First-principles data

crystal; space group; case; method; remark; γ_surf [J m-2]
RhZr4Ge; I422; (100) facet, 9.8 Å thick layer; PBEsol; -; 2.2
Ag3RbTe2; C2/m; (110) facet, 8.7 Å thick layer; PET-OMat-S (machine-learned potential); -; 0.2
InGa2PSb2; Cm; (010) surface, 8.5 Å film; PBEsol; -; 0.5
Rh4Ni5; I4/mmm; (100) surface, 11.6 Å film; r2SCAN; -; 2.5
Zn3Cd2S3Se2; Imm2; (100) facet, 6.0 Å thick layer; PET-OMAD-S+D3(BJ) (machine-learned potential); -; 0.7
Cd2ZnS2Te; P3m1; (11-20) surface, 8.3 Å film; LDA; doubtful: it includes the strain energy of another functional's geometry; 0.4
Pd2Eu5; C2/c; (100) facet, 8.2 Å thick layer; PET-OMat-S (machine-learned potential); -; 0.4
NiCu2O3; Pmmn; (010) facet, 18.7 Å thick layer; PBEsol; not the ground state; 1.0
Ga4CuNi2Y; R-3m; (10-10) facet, 3.5 Å thick layer; N12; doubtful: it includes the strain energy of another functional's geometry; 1.6
Pb5Se2Te3; R-3m; (11-20) facet, 4.5 Å thick layer; r2SCAN+rVV10; -; 0.3
Sr2Ba5; R-3m; (11-20) facet, 10.2 Å thick layer; SevenNet-0 (machine-learned potential); -; 0.1
BeZn2SeTe2; P3m1; (11-20) surface, 8.2 Å film; r2SCAN; -; 0.3
Al2CuAg2; R3m; (11-20) facet, 7.1 Å thick layer; HSE06; doubtful: it includes the strain energy of another functional's geometry; 1.0
SnRuCa; P4/nmm; (100) facet, 9.0 Å thick layer; r2SCAN+rVV10; doubtful: it includes the strain energy of another functional's geometry; 1.4
BiLaBa; I4/mmm; (100) facet, 7.4 Å thick layer; MACE-MPA-0 (machine-learned potential); -; 0.5
RhSc3; Pnma; (010) facet, 4.2 Å thick layer; HSE06; doubtful: it includes the strain energy of another functional's geometry; 1.3
InZnMg; P-6m2; (11-20) facet, 11.6 Å thick layer; HSE06; doubtful: it includes the strain energy of another functional's geometry; 0.6
GaCoRuTa; F-43m; (110) facet, 6.4 Å thick layer; HISS; doubtful: it includes the strain energy of another functional's geometry; 2.6
gallium orthoniobate; Pnc2; (010) facet, 9.3 Å thick layer; SevenNet-0 (machine-learned potential); -; 1.1
MgNi4Ga3; R-3m; (10-10) surface, 3.6 Å film; r2SCAN+rVV10; -; 1.8
Au2Pd8Te; C2/m; (110) facet, 11.6 Å thick layer; PBEsol; -; 1.6
KAcSeTe; R3m; (11-20) surface, 9.3 Å film; HSE06; -; 0.5
Zn2Au5; C2/c; (001) facet, 11.0 Å thick layer; PBEsol; -; 1.1
WTa2; I4/mmm; (001) facet, 4.9 Å thick layer; PBEsol; -; 3.0